Computed values

Q: What does r2SCAN give for a (101) slab of Y2Al [Pnma, orthorhombic] (top layer Al, then Y and 2 Y)?
A: The scalar surface stress ½ Tr f (positive if tensile) is 0.7 N/m.

Task: estimate the r2SCAN+rVV10 result for a (001) slab of La6OsI10 [P-1, triclinic] (top layer I, then I and I).
Answer: scalar surface stress ½ Tr f (positive if tensile) 0.0 N/m